DFT results

With r2SCAN+rVV10, we obtain for a film of TiO2(112) [I41/amd] on cubic RuS2(100) a work of separation of 1.67 J/m², a shortest distance across of 2.12 Å and an interface dipole of 0.473 eV.
With r2SCAN+rVV10, we obtain for a film of hexagonal Zr(10-11) on anti-ThCr2Si2-type Gd2BiO2(101), fit 3 a work of separation of 2.27 J/m², a shortest distance across of 2.08 Å and a contact potential of 0.279 eV.
With r2SCAN+rVV10, we obtain for a film of orthorhombic Sb2S3(100) on orthorhombic KNbO3(010) a work of separation of 0.486 J/m², a shortest distance across of 2.98 Å and an interface dipole of -0.0761 eV.
With r2SCAN+rVV10, we obtain for the Sr-terminated SrHfO3(101)–Hf(0001) interface (remark: this method failed a lab check: a work of adhesion's change between two substrates) a work of separation of 1.39 J/m², a work of adhesion (at most twice the metal's surface energy) of 1.39 J/m² and a contact angle of 111 degrees.
Calculations on a film of delafossite PtCoO2(01-12) on cubic ScAl3(110) with r2SCAN+rVV10 yield a work of separation of 2.83 J/m², a shortest distance across of 1.86 Å and a contact potential of 1.45 eV.
With r2SCAN+rVV10, we obtain for Pm-3m KMgF3(100) on P213 ZrOS(100), fit 2 a work of separation of 1.51 J/m², a shortest distance across of 2.01 Å and an interface dipole of -1.17 eV.
With r2SCAN+rVV10, we obtain for Fm-3m BaO(100) on I4/mmm Sr2TiO4(001) a work of separation of 1.40 J/m², a shortest distance across of 2.58 Å and an interface dipole of -0.215 eV.
Calculations on a film of hexagonal Zr(10-10) on cubic ZrB12(100) with r2SCAN+rVV10 yield a work of separation of 5.28 J/m², a shortest distance across of 2.25 Å and a contact potential of -1.03 eV.